{"compound": "InGaZnO4 (amorphous, quench rate = 270 K/ps)", "system": "O atom (bonded to 1 In, 1 Ga and 1 Zn; 2.71 Å from the defect) at interstitial H (charge +1; as a hydroxyl; nearest metals Ga at 2.4 Å, In at 2.6 Å, In at 2.8 Å, Zn at 2.9 Å and Ga at 3.1 Å)", "method": "r2SCAN", "remark": "not checked against measurements; a learned potential made the glass; without the cell's charged background, about 0.2 eV higher per unit of positive charge; with the core hole its sign may differ", "initial-state O 1s core-level binding energy shift relative to the O average in the defect-free film [eV]": -0.32, "initial-state chemical shift of the O 1s XPS binding energy from the same atom's defect-free value [eV]": 0.02}